{"compound": "Cu(hfac)2 adsorbed on Al-terminated θ-CuAl2(001) precovered with 21.9 Cu per nm²", "system": "1.83 nm² cell, hfac: hexafluoroacetylacetonate", "method": "r²SCAN+rVV10//rev-vdW-DF2", "remark": "the same calculation in rev-vdW-DF2 missed its lab check on clean surfaces; the surface itself rearranges; the layer rearranges into a lower form than its reference; it may split as it lands; the layer is metastable", "adsorption energy (negative if bound) [eV]": -4.06, "change in adsorption energy from the clean surface (positive if weaker) [eV]": 2.44}
{"compound": "gaseous RuH2(CO)2", "system": "name: dicarbonyldihydridoruthenium", "method": "ωB97M-V//ωB97X-D3(BJ)", "ground-state spin multiplicity": 1}